First-principles data

[r2SCAN+rVV10] BSeF in Pm: avg. Bader vol. (B) = 4.8 Å³, avg. Bader vol. (Se) = 26.1 Å³, avg. Bader vol. (F) = 14.8 Å³
[DFT-r2SCAN] SrYZn10 in Pmmm: worst-axis ρ0λ = 18.0 ×10⁻¹⁶ Ω m²